First-principles data

With DFT-r2SCAN, we obtain for an O atom (bonded to 2 Ga and 1 Zn; 2.63 Å from the defect) at an O vacancy holding one H (charge +1; as H on metal; the missing O was bonded to 1 In and 3 Zn; nearest metals Zn at 1.9 Å, Zn at 2.3 Å, In at 2.6 Å, Zn at 2.9 Å and Ga at 3.2 Å) in a-InGaZnO4 cooled at a rate of 270 × 10¹² K/s (remark: such values missed their lab check; a learned potential made the glass; includes a lasting rearrangement of the glass) a C_Q (e²qQ/h) of ¹⁷O of 5.95 MHz and an asymmetry parameter η of the electric field gradient tensor of 0.45.